{"compound": "amorphous SiO2 surface bearing 4.1 OH groups per nm²", "system": "MoO2Cl2 adsorbed on a full inhibitor layer of butyl(dimethylamino)dimethylsilane (bound by SiMe2(nBu)(NMe2) + H* → SiC6H15* + C2H7N; 2.1 per nm²), less one molecule per cell,, 1.45 nm² surface unit cell", "method": "transition-state theory on r²SCAN+rVV10", "remark": "not checked against measurements; one patch of a glass that a learned potential made; the slab has a lower form; with estimated vibrations", "Arrhenius activation energy of molecular desorption (400 °C) [eV]": 0.54, "log10 of the prefactor of molecular desorption in s⁻¹ (400 °C)": 16.4, "log10 of the rate constant of molecular desorption in s⁻¹ (250 °C)": 11.2, "log10 of the rate constant of molecular desorption in s⁻¹ (400 °C)": 12.4, "log10 of the rate constant of molecular desorption in s⁻¹ (550 °C)": 13.1}
{"compound": "amorphous Si3N4, surface groups: 4.3 NH2/nm² + 4.3 NH/nm²", "system": "MoCl5 adsorbed on a full inhibitor layer of methanesulfonic acid (bound by MeSO3H + NH2* → CH3SO3* + NH3; 3.4 per nm²), less one molecule per cell,, 1.16 nm² surface unit cell", "method": "transition-state theory on rev-vdW-DF2//r²SCAN+rVV10", "remark": "not checked against measurements; one patch of a glass that a learned potential made; the slab has a lower form; with estimated vibrations", "Arrhenius activation energy of molecular desorption (400 °C) [eV]": 0.93, "log10 of the rate constant of molecular desorption in s⁻¹ (250 °C)": 10.1, "log10 of the rate constant of molecular desorption in s⁻¹ (400 °C)": 12.1}